MgZn<sub>2</sub>S<sub>2</sub>Se (11-20) surface (space group P3m1), 4.0 Å film by GGA-PBE → mean distance to the nearest neighbour 2.329 Å, distance between the film's outermost nuclei 2.790 Å, shortest distance between two atoms 2.242 Å
CoNi<sub>3</sub>Si<sub>4</sub> (space group Pm) by rev-vdW-DF2 → density of states within about 0.4 eV of the Fermi level 0.285 states/eV per atom
germanium (Ge), phosphorus at a substitutional site (P<sub>Ge</sub>), 1 in 54 by GGA-PBE (remark: doubtful) → substitution energy 0.13 eV
B3As2Sb (space group P3m1), neutral Sb-on-As antisite (site 1 of 2), 24-atom cell by HSE → theoretical widest gap near the Fermi level 1.312 eV, theoretical gap between filled and empty levels 1.312 eV
CsRbH2 (space group R-3m), (11-20) surface, 10.7 Å film by PBE+D4 → electron affinity 0.95 eV
ordered In<sub>0.25</sub>Ga<sub>0.75</sub>N (space group P6<sub>3</sub>mc), neutral native gallium interstitial (Ga<sub>i</sub>), 48-atom cell, from the pure elements by PET-OMat-S (machine-learned potential) → formation energy 5.61 eV
ordered Cd<sub>0.5</sub>Zn<sub>0.5</sub>S (space group P3m1), neutral native sulfur interstitial (S<sub>i</sub>), 32-atom cell, from the pure elements by PET-OMat-S (machine-learned potential) → formation energy 1.54 eV
ilmenite potassium metaantimonate (11-20) surface, 5.5 Å film by PBE+D3(BJ) → theoretical band gap 2.34 eV
Cu3Au-type VIr<sub>3</sub> (111) surface, 6.6 Å film by GGA-PBEsol → mean distance to the nearest neighbour 2.607 Å, distance between the film's outermost nuclei 4.247 Å, shortest distance between two atoms 2.606 Å
chromium niobate (CrNbO<sub>4</sub>) (space group I-4m2), (100) slab, 5.8 Å film by GGA-PBEsol → surface energy 1.11 J/m²
ordered MgS<sub>0.8</sub>Te<sub>0.2</sub> (space group R-3m), neutral magnesium vacancy (V<sub>Mg</sub>) (site 3 of 3), 30-atom cell by GGA-PBEsol → density of states within about 0.4 eV of the Fermi level 0.171 states/eV per atom
NbSSe (space group R3m), ultrathin sheet, 2 layers by GGA-PBE (remark: doubtful) → work function 5.87 eV
wurtzite indium phosphide, germanium dopant on an indium site (Ge<sub>In</sub>), 1 in 18 by GGA-PBE (remark: doubtful) → substitution energy 0.97 eV
ordered ZnSe<sub>0.5</sub>Te<sub>0.5</sub> (11-20) surface (space group P3m1), 6.1 Å film by PW91 → ionization potential 5.60 eV
dinickel boride (Ni<sub>2</sub>B) (space group I4/mcm), (101) slab, 4.8 Å film by PET-OMat-S (machine-learned potential) → surface energy 2.25 J/m²
ZrTi3N4 (space group R-3m), (11-20) surface, 4.6 Å film by GGA-PBE → mean distance to the nearest neighbour 2.089 Å, distance between the film's outermost nuclei 3.071 Å, shortest distance between two atoms 2.014 Å
CdBiO<sub>2</sub>Cl (space group P2<sub>1</sub>/m), ultrathin sheet, 2 layers by PBE+D3(BJ) → cleavage energy 0.85 J/m²
MgZnO2 (space group R3m) by rigid-ion Morse (force field) → volume 11.9 Å³ per atom
Pb<sub>3</sub>CdSn<sub>2</sub>TeSe<sub>5</sub> (space group Cmmm) by DFT-LDA (remark: doubtful: it includes the strain energy of another functional's geometry) → energy of mixing from Pb3CdSn2Te6 and Pb3CdSn2Se6 in the Cmmm structure 12.99 meV/atom
Si<sub>4</sub>GeC<sub>3</sub> (space group Cm), neutral silicon vacancy (V<sub>Si</sub>) (site 1 of 4), 32-atom cell by GGA-PBE → mean outward shift of the defect site's first shell of neighbours 0.017 Å, largest shift of a host atom 1.727 Å
BiSc2SbTe6, sheet by GGA-PBE (remark: doubtful) → ionization potential 5.18 eV
Ca<sub>2</sub>Y<sub>2</sub>CAs<sub>2</sub> (space group P-6m2), selenium dopant on an arsenic site (Se<sub>As</sub>), 25% Se by GGA-PBE (remark: doubtful) → density of states within about 0.4 eV of the Fermi level 0.338 states/eV per atom
CaCdF4 (space group C2/m) by GGA-PBEsol → mean electron effective mass 0.53 electron masses
Sc2InN3 (space group P-3m1), Hg substituting for In, under +3% of biaxial strain in the (0001) plane ({111} on the underlying cubic axes), 1 in 4 by GGA-PBE (remark: doubtful: it includes the strain energy of another functional's geometry) → substitution energy 2.39 eV